First-principles data

Task: estimate the HSE06 result for the H-decorated V_N near the interface between Si₃N₄ and the polar GaN surfaces (1.5 Å into amorphous Si₃N₄ from interface 1 (Ga face, (0001), of GaN)) (remark: one site in one model; a metastable level; the passivant doesn't stay bonded at the defect; the defect moves or rebonds away from this site; this method missed its lab check).
Answer: Et − Ev (+2/+1), GaN 2.25 eV

Q: What does r2SCAN give for a Ga vacancy with added 2 H near the interface of Al2O3 on GaN(0001) (3.4 Å into the GaN from interface 1, the Ga face, (0001), of GaN against Al2O3) (remark: one site in one model; one charge is only metastable; includes a wider rearrangement of the stack; the same calculation in HSE06 missed its lab check)?
A: The Et − Ev (+4/+3), GaN is -0.22 eV.

Q: What does TASK give for substitutional C on the N site near the interface of SiO₂ on the polar faces of GaN (3.9 Å into the GaN from its (0001) gallium-face interface with SiO₂ (interface 1)) (remark: one site in one model; the same calculation in HSE06 missed its lab check)?
A: The Et − Ev (0/-1), GaN is 0.42 eV.